DFT results

At the PBEsol+SOC level, UAuP2 in I4/mmm (remark: doubtful) shows a largest on-site spin moment of 0.037 Bohr magnetons.

At the rVV10 level, triclinic C₂₀H₁₆Br₂ in P-1 (under biaxial strain of +1.5% in the (001) plane, other dimensions fixed) shows an energy relative to the unstrained structure of 0.375 meV atom⁻¹ and a mean in-plane normal stress in the tension-positive convention of 0.359 GPa.

At the DFT (LDA) level, monoclinic MoSeTe in Cm ((100)-plane biaxial strain: -1%) shows a directionally averaged hole effective mass (harmonic mean) of 1.250 mₑ, an energy relative to the unstrained structure of 2.723 meV atom⁻¹ and a mean in-plane normal stress in the tension-positive convention of -1.984 GPa.

According to OFR2, trigonal Hf₂SnS₄Se₂ in P3m1 (external pressure of 0.5 GPa) has an electron effective mass m* of 0.49 mₑ.

According to DFT-PBEsol, tetragonal Pb₃O₄ (-3.6% uniaxial strain parallel to [110]) has an electron effective mass m* of 0.35 mₑ.

At the PET-MAD-S 1.6 (machine-learned potential) level, kesterite Cu₂HgSnSe₄ shows a single-crystal elastic constant C44 of 29.14 GPa, a ν (Hill average) of 0.347, a polycrystalline longitudinal sound velocity of 3.603 km s⁻¹, a polycrystalline shear wave velocity of 1.744 km s⁻¹ and an elastic Debye temperature θ_D of 200.2 K.

According to DFT-HSE06, tetragonal Mg₂La₂Sb₂C in I4/mmm has a formation enthalpy of -0.81 eV atom⁻¹.

At the mTASK level, orthorhombic B₂PN in Amm2 shows a photon energy at which the absorption coefficient reaches 10 μm⁻¹ of 2.785 eV, a reflectance R at λ = 589 nm of 21.38 %, a 589 nm refractive index of 2.720, a 589 nm extinction coefficient of 0.001, a 193 nm refractive index of 1.846 and a 193 nm extinction coefficient of 0.682.

According to optPBE-vdW, triclinic C₁₁H₂₀N₂O₃ in P1 (remark: doubtful) has an electron effective mass m* of 6.39 mₑ.

At the WC level, AgIn in P6/mmm shows a calculated electronic band gap of 0.00 eV.

At the DFT-PBEsol level, TaS2 in Pa-3 (remark: doubtful: it includes the strain energy of another functional's geometry) shows an E − E(P-6m2) of 438.3 meV atom⁻¹.

According to optB88-vdW, tetragonal CoNi₂Cu₂Al₅ in P4mm has a magnetic moment of 0.04 μB per atom.

According to MEAM (force field), wurtzite AlN (applied [1-100]–[11-20] shear of +3%) has an energy relative to the unstrained structure of 1.702 meV atom⁻¹ and a shear stress of 1.587 GPa.

At the r²SCAN+rVV10 level, trigonal WSn₂S₂Se₄ in P3m1 (external pressure of 3 GPa) shows a mean atomic volume of 21.8 A^3/atom.

At the DFT-r2SCAN level, GaBr2I in C2/m (remark: doubtful: it includes the strain energy of another functional's geometry) shows a formation enthalpy of -0.90 eV atom⁻¹.

According to DFT-HSE06, orthorhombic BaSrAl₄S₈ in C222 ((100)-plane biaxial strain: +1%) has a longest Sr bond length in the first coordination shell of 3.238 Å and an ε_⊥ (normal to the (100) plane) of -0.303 %.

According to DFT-r2SCAN, orthorhombic Pd₇PbSb₂ in Fmmm has an average DOS within approximately ±0.2 eV of the Fermi level of 0.303 states/eV per atom.

At the DFT-HSE06 level, tetragonal PbCdF₄ in P4/mmm (external pressure of 15 GPa) (remark: doubtful) shows a directionally averaged hole effective mass (harmonic mean) of 2.097 mₑ.

At the DFT-PBEsol level, hexagonal Zr₃PtNiCuAl₃ in P-6 shows an average DOS within approximately ±0.2 eV of the Fermi level of 0.521 states/eV per atom, an arithmetic mean of the Voigt and Reuss shear moduli of 65.31 GPa, a Young's modulus E in the Hill approximation of 170.9 GPa, a single-crystal elastic constant C11 of 228.9 GPa, a single-crystal elastic constant C12 of 84.92 GPa and a single-crystal elastic constant C13 of 132.1 GPa.

At the DFT-HSE06 level, β-cristobalite SiO₂ in I-42d ((100)-plane biaxial strain: -1.2%) shows an electron effective mass m* of 0.55 mₑ. In the lab, SiO2 (amorphous) shows an electron mass of 0.5 m_e (film, tunnelling effective mass, thermally grown thin oxide, Fowler-Nordheim tunnelling).

At the r²SCAN+rVV10 level, triclinic Sn₄SeS₃ in P-1 shows a theoretical density of 5.409 g/cm3, a mean distance to the closest neighbouring atom of 2.650 Å, a unit cell dimension a of 7.258 Å, a lattice constant b of 7.259 Å and a c-axis lattice parameter of 8.616 Å.

At the PET-OMAD-S (machine-learned potential) level, Mo4Se3 in R-3m shows a mean atomic volume of 16.4 A^3/atom.

At the DFT-r2SCAN level, hexagonal Zr₂Pt₂GaAl in P-6m2 (applied [1-100]–[0001] shear of +6.75%) shows an average DOS within approximately ±0.2 eV of the Fermi level of 0.581 states/eV per atom, an energy relative to the unstrained structure of 12.15 meV atom⁻¹ and a shear stress of 3.225 GPa.

At the SCAN level, NiSe in Cmcm shows an average DOS within approximately ±0.4 eV of the Fermi level of 0.658 states/eV per atom.